{"formula": "C15 Co2Ta", "sg": "No. 227", "case": "+2.4% uniaxial deformation along [001]", "xc": "PBE", "density of states within about 0.2 eV of the Fermi energy [states/eV per atom]": 1.428, "near-EF spin polarization [%]": -25.68, "maximum local spin moment [μB]": 0.393, "energy relative to the unstrained structure [meV per atom]": 6.030, "σ (uniaxial, tension positive) [GPa]": 6.263}